DFT results

Task: estimate the r2SCAN result for tetragonal YZrCu₂ (P4/mmm, tetragonal).
Answer: bulk modulus B 94 GPa

Q: What does r2SCAN give for tetragonal Ti₄IrPd₃ (P4/mmm, tetragonal)?
A: The bulk modulus B is 180 GPa.

Q: What does r2SCAN give for rhombohedral Ca₂Y₂Pd₃ (R-3m, rhombohedral)?
A: The bulk modulus B is 53 GPa.

Task: estimate the r2SCAN result for tetragonal Mg₃Pt₁₂Al (P4/mmm, tetragonal).
Answer: bulk modulus B 215 GPa

Task: estimate the r²SCAN+rVV10 result for monoclinic Sr₅CaSe₆ (C2/m, monoclinic).
Answer: bulk modulus B 48 GPa

Q: What does r2SCAN give for orthorhombic La₂CuGe₃ (Fmmm, orthorhombic)?
A: The bulk modulus B is 83 GPa.

Task: estimate the r2SCAN result for tetragonal TaRh₂Ir (P4/mmm, tetragonal).
Answer: bulk modulus B 308 GPa

Q: What does r²SCAN+rVV10 give for tetragonal NbP₂Se₈ (P-4n2, tetragonal)?
A: The bulk modulus B is 16 GPa.

Task: estimate the r2SCAN result for GdMn2Ge2 (I4/mmm).
Answer: bulk modulus B 82 GPa

Q: What does r2SCAN give for tetragonal Ba₂Zn₄AlSi₃ (P-4m2, tetragonal)?
A: The bulk modulus B is 64 GPa.

Q: What does r2SCAN give for hexagonal NbNiCu (P-6m2, hexagonal)?
A: The bulk modulus B is 199 GPa.

Task: estimate the r²SCAN+rVV10 result for monoclinic Cs₂TlPaS₄ (P2/m, monoclinic).
Answer: bulk modulus B 34 GPa